Formula & Symmetry & Case & Method & Result \\
\hline
W2Ru2CN & Pm & - & vdW-DF2 & electronic DOS in a window of about ±0.2 eV centered on the Fermi energy 0.528 states/eV per atom \\
Nb2W5 & R-3m & +1% biaxial strain in the (0001) plane, other dimensions held & r²SCAN+SOC & electronic DOS in a window of about ±0.2 eV centered on the Fermi energy 0.374 states/eV per atom; strain energy per atom 6.256 meV atom⁻¹; half-trace of the in-plane stress tensor (compression negative) 5.936 GPa \\
B2CCuNiY & I-4m2 & - & N12 & electronic DOS in a window of about ±0.2 eV centered on the Fermi energy 0.465 states/eV per atom \\
AuV2 & C2/m & -2.4% strain applied along the [001] axis & r²SCAN+SOC & electronic DOS in a window of about ±0.2 eV centered on the Fermi energy 0.959 states/eV per atom; strain energy per atom 2.893 meV atom⁻¹; σ_uniaxial (tensile > 0) -2.579 GPa \\